{"formula": "tetragonal ordered ZnSe0.5S0.5", "sg": "P-4m2", "case": "As_S, 1 of 8 replaced", "xc": "MACE-MPA-0 (machine-learned potential)", "ΔE_sub [eV]": 1.67}
{"formula": "In2NP", "sg": "P3m1", "case": "(11-20) surface, 3.8 Å film", "xc": "DFT (PBEsol)", "average nearest-neighbor distance [Å]": 2.155, "separation of the film's two opposite outermost atomic planes [Å]": 3.015, "shortest interatomic contact [Å]": 2.048}
{"formula": "rhombohedral GeSb2S2Te2", "sg": "R3m", "xc": "rVV10", "lattice parameter along the a axis [Å]": 4.140, "length of lattice vector c [Å]": 40.03}
{"formula": "orthorhombic ordered Sn0.5Ge0.5S", "sg": "Pmc2_1", "case": "isolated sheet, 2 monolayers", "xc": "GLLB-SC", "calculated lowest direct bandgap [eV]": 2.352}